[r2SCAN] Nb3AsP2 (Fdd2), (100) surface, 3.6 Å film (remark: doubtful: it includes the strain energy of another functional's geometry): surface energy = 2.01 J/m2
[PBEsol] Pd2Ag2Al (I4/mmm), (110) surface, 8.2 Å film: surface energy = 1.41 J/m2
[LDA] stannite-type CuZn2InS4, (100) surface plane, 8.1 Å thick layer (remark: doubtful: it includes the strain energy of another functional's geometry): surface energy = 1.22 J/m2
[optPBE-vdW] BaAgSeF (P4/nmm), (100) surface plane, 4.3 Å thick layer (remark: doubtful: it includes the strain energy of another functional's geometry): surface energy = 0.65 J/m2
[MEAM (force field)] V4Pd (Fmmm), (100) surface, 6.1 Å film: surface energy = 2.45 J/m2
[PBEsol] TiNb2Mo3 (Amm2), (110) surface plane, 7.8 Å thick layer: surface energy = 2.95 J/m2
[PBEsol] L12 TiIr3, (111) surface plane, 8.9 Å thick layer: surface energy = 2.88 J/m2
[PBEsol] HfTiSe4 (Imma), (110) surface plane, 10.3 Å thick layer: surface energy = 0.49 J/m2
[HISS] Sc4ZrZn (P4/mmm), (110) surface, 4.5 Å film (remark: doubtful: it includes the strain energy of another functional's geometry): surface energy = 1.19 J/m2
[PBEsol] FeNi5 (P4/mmm), (110) surface, 3.5 Å film: surface energy = 2.63 J/m2
[PET-MAD-S 1.6+D3(BJ) (machine-learned potential)] Mg2STe (R3m), (11-20) surface, 12.8 Å film: surface energy = 0.47 J/m2
[PBEsol] Ba3IrO6 (C2/m), (010) surface plane, 9.0 Å thick layer (remark: not the ground state; doubtful: the cell isn't fully relaxed): surface energy = 0.86 J/m2
[LDA] NbCrN (P4/nmm), (110) surface, 10.6 Å film (remark: doubtful: it includes the strain energy of another functional's geometry): surface energy = 2.44 J/m2
[r2SCAN+SOC] SrPdTe (P-6m2), (11-20) surface plane, 9.2 Å thick layer (remark: doubtful: it includes the strain energy of another functional's geometry): surface energy = 0.69 J/m2
[r2SCAN] Hf5Zn (P4/mmm), (110) surface plane, 8.9 Å thick layer: surface energy = 1.82 J/m2
[N12] Mg6Sn5Bi (Immm), (001) surface plane, 21.7 Å thick layer (remark: doubtful: it includes the strain energy of another functional's geometry): surface energy = 0.62 J/m2